At the rev-vdW-DF2 level, Ni(iPr-amd)2 adsorbed on Al/Ni-terminated NiAl(110) precovered with 3.0 C2H5 per nm² (1.64 nm² cell, iPr-amd: N,N'-diisopropylacetamidinate) shows a nearest-neighbour distance from adsorbate Ni to surface Ni of 2.66 Å, a smallest bond length between Ni of the adsorbate and Al of the surface of 2.66 Å, a smallest bond length between N of the adsorbate and Al of the surface of 1.98 Å, a maximum C-C bond length within the adsorbate of 1.54 Å, a d_max(Ni-N) within the adsorbate of 2.27 Å and a d_max(C-N) within the adsorbate of 1.51 Å.